Simulation summary

transition-state theory on HSE06-D3(BJ)//r²SCAN+rVV10 run on amorphous SiO2 with 4.1 OH per 100 Å² of surface, reaction [C4H9O3P]H* + HfI4 → [C4H9O3P]HfI3* + HI at a full inhibitor layer of butylphosphonic acid (bound by BuPO3H2 + OH* → PC4H10O3* + H2O; 3.4 per nm²), 1.45 nm² supercell, gas pressure 10 Pa (remark: not checked against measurements; one patch of a glass that a learned potential made; the slab has a lower form; with estimated vibrations) finished: Arrhenius activation energy of the reaction from the adsorbed state (250 °C) = 0.31 eV, log10 of the rate constant of the reaction from the adsorbed state in s⁻¹ (250 °C) = 10.1, log10 of the reaction probability per collision (250 °C) = 0.0
transition-state theory on rev-vdW-DF2//r²SCAN+rVV10 run on amorphous Si3N4 surface with 4.3 NH2 nm⁻² and 4.3 NH nm⁻², reaction Ru(chd)(CO)3 → Ru(chd)(CO)2* + CO (Ru(chd)(CO)3 = tricarbonyl(1,3-cyclohexadiene)ruthenium) at a full inhibitor layer of acetic acid (bound by AcOH + NH2* → C2H3O2* + NH3; 4.3 per nm²), less one molecule per cell,, 1.16 nm² supercell, gas pressure 10 Pa (remark: not checked against measurements; an unconfirmed saddle; its edge-sharing tetrahedra may be unusually reactive; one patch of a glass that a learned potential made; the slab has a lower form; with estimated vibrations) finished: Arrhenius activation energy of the reaction from the adsorbed state (250 °C) = 1.68 eV, log10 of the rate constant of the reaction from the adsorbed state in s⁻¹ (250 °C) = -2.4, log10 of the reverse rate constant in s⁻¹ (250 °C) = 8.3, log10 of the reaction probability per collision (250 °C) = -15.4